DFT (r2SCAN) predicts that ZrIn2Na2S6 in C2/m has a mean electron mass of 0.63 m_e.
DFT (r2SCAN) predicts that Pd4Au3Pb in I4/mmm has a volume of 16.9 Å³/atom.
DFT (r2SCAN) gives Hg2AgPO4 in Pbam an elastic constant (C11) of 73.7 GPa, an elastic constant (C12) of 47.1 GPa, an elastic constant (C13) of 54.3 GPa, an elastic constant (C22) of 82.4 GPa, an elastic constant (C23) of 68.6 GPa and an elastic constant (C33) of 212 GPa.
DFT (r2SCAN) predicts that KO4H4F in Pbca has an electron density of states mass of 3.3 m_e, an effective density of conduction states at 300 K of 1.5e+20 per cm³, a distance to the next conduction band of 0.00 eV, a hole mass of 35 m_e, a hole density of states mass of 22 m_e and an effective density of valence states at 300 K of 2.6e+21 per cm³.
DFT (r2SCAN) predicts that SrCaLaBiO6 in P-4n2 has a density of 6.39 g/cm³.
DFT (r2SCAN) predicts that ErAsSe in Pnma (remark: 4f levels left out) has a theoretical band gap of 0.00 eV.
DFT (r2SCAN) gives Mg2RhSi3 in P63/mmc a mean Bader charge (Mg) of 1.63 e, a mean Bader charge (Rh) of -1.62 e and a mean Bader charge (Si) of -0.55 e.
DFT (r2SCAN) gives IrCrV2N in P4/mmm a nearest neighbours (Cr–N) of 1.93 Å, a nearest neighbours (V–N) of 1.95 Å and a nearest neighbours (V–Ir) of 2.75 Å.